DFT (r2SCAN) run on half-Heusler MgNiSb(110) slab, ISPIN = 1 finished: γ_surf = 1.10 J/m^2
r2SCAN+rVV10 run on ThSiTe(010) slab in Imm2, orthorhombic finished: γ_surf = 0.41 J/m^2